Simulation summary

Ti₃AgS₆ (P3̄1c), Br substituting for S, 1 in 24 by TM (remark: doubtful: it includes the strain energy of another functional's geometry) -> substitution energy 0.06 eV